Computed values

Task: estimate the SCAN0 result for trigonal KTlO2 (No. 164).
Answer: calculated energy band gap 3.0 eV

Q: What does DFT (LDA) give for cubic ZrNiCuAl (No. 216) ((001) biaxial strain, ε∥ = +1.5%, ε⊥ = 0)?
A: The calculated energy band gap is 0.0 eV.